| Compound | Space group | Case | Functional | Remark | Result |
|---|---|---|---|---|---|
| orthorhombic ZrTa₂MoS₈ | Pmm2 | - | PBEsol+DMFT | - | largest lasting moment of a d shell in the paramagnet 0.172 μB; largest instantaneous moment of a d shell 1.763 μB; mass enhancement of the quasiparticles 1.023 |
| orthorhombic MgCdZnSe₃ | Imm2 | Ga substituting for Zn, 1-in-5 replacement | N12 | doubtful: it includes the strain energy of another functional's geometry | substitution energy 1.07 eV |
| orthorhombic Sr₅Au₂Ga | Fmmm | neutral vacant Sr site (9-fold site), 32-atom supercell, referenced to the pure elements | PET-OMat-S (machine-learned potential) | - | defect formation energy 1.21 eV |
| tetragonal Nb₃Si₂ | P4/mbm | Ag substituting for Si, 1-in-12 replacement | r2SCAN+D3(BJ)-ATM | - | substitution energy 2.37 eV |